Simulation summary

Ag2BeSiS4 (Pc) by DFT-HSE06 → computed smallest valence-to-conduction band separation at the same k-point 3.59 eV, computed Eg (with SOC) 3.55 eV
Sc₆Bi₅Te (No. 12), (131) slab by DFT-PBEsol → WF 4.00 eV
Pt₄Zn₃Al (No. 139), (001) slab by RPA, on RPBE's structures → adsorption energy of OH in the random phase approximation -0.69 eV, ΔE_O* (RPA) 0.81 eV, adsorption energy difference (O minus OH) in the random phase approximation 1.50 eV
Hg₂O(NO₃) (No. 14) by DD-r2SCANH with spin-orbit coupling → computed bandgap energy 3.43 eV
CsHf₂(PO₄)₃ (No. 167) by evGW0 → computed bandgap energy 8.98 eV
Ni₃RuSi₄ (No. 6) by DFT-r2SCAN → bulk elastic modulus 196 GPa
Zr₃SnO₈ (No. 1) by DFT-r2SCAN → hole self-trapping energy 0.67 eV, hole polaron level above the VBM 1.76 eV, O-centered hole polaron level depth 1.76 eV
Mo3Zn2N (P4132) by DFT-HSE06 → computed bandgap energy 0.00 eV
MgHg₂Se₃ (No. 44), (132) slab by r2SCAN+rVV10 → surface energy σ 0.41 J/m2
Y₂AsTe (No. 166), (101̄4) slab by DFT-r2SCAN (remark: on (10−14), next to Y) → dissociation barrier of adsorbed H₂ (r2SCAN) 1.12 eV, dissociative adsorption barrier of gas-phase H₂ (r2SCAN) 0.948 eV, final-state energy for H₂ dissociation onto adjacent sites (r2SCAN) 0.46 eV, transition-state (TS) energy for H₂ splitting at the r2SCAN level 0.95 eV
GeAs₄Se₈ (No. 216) by r2SCAN+rVV10 → modulus of elasticity in shear 6 GPa, Young modulus 18 GPa
Mg₃Mn₅O₄(BO₃)₄ (No. 1) by r2SCAN+U → E_form -2.54 eV/atom
Zn2In2O5 (R3m) by DFT-r2SCAN → net magnetization 0.00 Bohr magnetons per atom
ordered AgAlSe₀.₅S₁.₅ (No. 5), (111̄) slab by r2SCAN+rVV10 → surface energy σ 0.65 J/m2
half-Heusler ScAuSn by a search for surface states (r2SCAN) (remark: may differ on a face or cut of like energy; a narrow gap among heavy atoms, without spin-orbit coupling) → computed total in-gap energy width of surface states 0.23 eV
Sc3CO2 (Immm) by DFT-r2SCAN → mass per unit volume 4.28 g/cc, energy above the convex hull of competing phases -47 meV per atom, cohesion energy 6.79 eV/atom, density of states at the Fermi energy 0.22 per eV per atom